First-principles data

We ran PBEsol (partly with r2SCAN force constants) + T-matrix and Boltzmann transport on strontium incorporated on the carbon sublattice in 3C-SiC (charge state +4, free-carrier scattering neglected, defect concentration 1 × 10²⁰ cm⁻³) (remark: the same calculation in r2SCAN missed its lab check on dopants that give free carriers; the defect's scattering is probably a little low; from a small supercell, whose images affect the defect strongly; rough, as an atom is too loosely held to be harmonic) and found that its mean defect scattering rate of 2 THz phonons is 1.6 ns⁻¹, its mean defect scattering rate of 3 THz phonons is 4.7 ns⁻¹, its mean defect scattering rate of 4 THz phonons is 13 ns⁻¹, its mean defect scattering rate of 6 THz phonons is 60 ns⁻¹, its mean defect scattering rate of 8 THz phonons is 200 ns⁻¹ and its mean defect scattering rate of 12 THz phonons is 190 ns⁻¹. When gaseous Ru(O2CH)2 (name: bis(formato)ruthenium) is calculated with binary-encounter-Bethe (BEB) theory on Hartree-Fock orbitals with an ωB97M-V threshold (remark: not checked against measurements; Hartree-Fock's electronic state may differ from DFT's), the total ionization cross section at an incident electron energy of 70 eV is 12.7 Å², the total ionization cross section at an incident electron energy of 100 eV is 13.2 Å², the total ionization cross section at an incident electron energy of 200 eV is 11.5 Å², the total ionization cross section at an incident electron energy of 500 eV is 7.24 Å² and the total ionization cross section at an incident electron energy of 1000 eV is 4.52 Å². We ran DLPNO-CCSD(T)/CBS//B3LYP-D4 plus ωB97M-V/SMD solvation on the aqueous cleavage of the Si-O bond of Si(OH)2F-OSiH3 (a cluster model of SiO2) by NH2OH (by its O) (3 further explicit waters, etchant at 1 mol/L, associative path) (remark: this method missed its lab check) and found that its G_rel of the product complex (25 °C, reference: infinitely separated reactants) is 26.4 kJ mol⁻¹. We ran DFT-r2SCAN on molybdenum incorporated on the aluminum sublattice in tetragonal TiAlN2 (space group I41/amd, #141) (atomically ordered alloy) and found that its Bader charge on Mo is 1.35 e, its μ(Mo) is 0.0 μB, its defect relaxation volume is 3.3 Å^3 and its d_min(Mo-N) is 2.12 Å.